{"compound": "PdTi2Zn(1 1 0)", "space_group": "P4mm, tetragonal", "system": "9.0 Å slab", "method": "PBEsol", "remark": "doubtful: it includes the strain energy of another functional's geometry", "specific surface energy [J m⁻²]": 1.81}
{"compound": "Hf3S5Te", "system": "freestanding sheet", "method": "LDA", "calculated band gap [eV]": 0.90}
{"compound": "IrPdSi2", "space_group": "Pmn21", "system": "(010) surface, 10.8 Å film", "method": "PBE", "average DOS within approximately ±0.2 eV of the Fermi level [states/eV per atom]": 0.546}
{"compound": "CdMg3O8Zn4", "space_group": "R-3m, rhombohedral", "method": "SevenNet-l3i5 (machine-learned potential)", "formation energy from the elements [eV per atom]": -1.75}
{"compound": "PtSi2Zr(0 1 0)", "space_group": "Pmc21, orthorhombic", "system": "20.8 Å slab", "method": "PBEsol", "specific surface energy [J m⁻²]": 2.53}
{"compound": "Mo2N3W(11-20)", "space_group": "P-6m2, hexagonal", "system": "4.3 Å slab", "method": "PBEsol", "average nearest-neighbor distance [Å]": 2.067, "slab thickness between the outermost nuclei [Å]": 2.686, "minimum distance between any two atoms [Å]": 2.030}
{"compound": "Al2Ga2InSb5", "space_group": "R3m, rhombohedral", "method": "PET-OMat-S+D3(BJ) (machine-learned potential)", "remark": "without LO-TO splitting", "maximum zone-center phonon frequency (no LO-TO splitting) [cm^-1]": 325}
{"compound": "GeO4Si", "space_group": "C2221, orthorhombic", "method": "PBEsol", "electron effective mass m* [m_e]": 0.54}